First-principles data

transition-state theory on r²SCAN+rVV10 gives the reaction Mg-O-H* + TiCl4 → Mg-O-TiCl3* + HCl (next cycle's ligand exchange; following O-H* + MgCp2 → O-Mg(C5H5)* + CpH and then O-Mg(C5H5)* + H2O → O-Mg(OH)* + CpH; the grafted Mg is bonded to two O and one OH of the surface) on α-cristobalite SiO2(101) with 4.9 single silanols per nm² (1.63 nm² cell) (remark: this method missed its lab check on barriers; other bonds change too; the products lie above the transition state; the reference surface relaxed to a lower form; the starting fragment isn't quite the equation's) a log10 of the rate constant (s⁻¹) for reaction from the adsorbed state at 100 °C of 3.1, a log10 of the rate constant (s⁻¹) for reaction from the adsorbed state at 200 °C of 5.2, a log10 of the rate constant (s⁻¹) for reaction from the adsorbed state at 300 °C of 6.5 and a log10 of the rate constant (s⁻¹) for reaction from the adsorbed state at 400 °C of 7.4.